Simulation summary

monoclinic HfO2, interstitial Fe (Fe_{i}), charge -1, spin 1/2, about C1 symmetry, nucleus: Hf with 7 O at 2.05 to 2.30 Å and 1 Fe at 2.62 Å, 2.62 Å from the atom with the most spin by PBEsol on HSE06 geometries (remark: hardly checked against measurements for such a metal; the orbital term is left out, and may be large; the isotropic part lacks core polarization) -> ¹⁷⁷Hf Fermi contact hyperfine interaction -5.15 MHz, dipolar ¹⁷⁷Hf hyperfine coupling constant T (A∥ = a_iso + 2T) -0.82 MHz